Computed values

[r2SCAN ΔSCF on r2SCAN+rVV10 geometries] amorphous SiO2 with 4.1 OH per nm², C atom (in a molecule with no bond to the surface; bonded to 2 H, N and C; one of 2 alike) of intact adsorbed trimethyl(pyrrolidino)silane, coverage 0.69 per nm² (remark: not checked against measurements; one small patch, and a learned potential made the glass; the surface is metastable, as it has a lower form; at best metastable, as a reacted form is lower): core-level C 1s binding-energy shift (relative to C bonded to 2 H, N and C in gaseous SiMe3(NC4H8)) = 0.05 eV, initial-state part of the C 1s shift (relative to C bonded to 2 H, N and C in gaseous SiMe3(NC4H8)) = 0.85 eV, final-state (screening) part of the C 1s shift (relative to C bonded to 2 H, N and C in gaseous SiMe3(NC4H8)) = -0.80 eV